First-principles data

Task: estimate the SevenNet-0+D3(BJ) (machine-learned potential) result for CIN (#160).
Answer: bulk modulus B_0 14 GPa

Q: What does SevenNet-l3i5 (machine-learned potential) give for In5AlP4Sb2 (#156)?
A: The bulk modulus B_0 is 50 GPa.

Q: What does PET-OMAD-S (machine-learned potential) give for Ba2Au3Se2Te2 (#139)?
A: The bulk modulus B_0 is 33 GPa.

Task: estimate the MACE-MPA-0 (machine-learned potential) result for Ti5Mn4Cu (#123).
Answer: bulk modulus B_0 146 GPa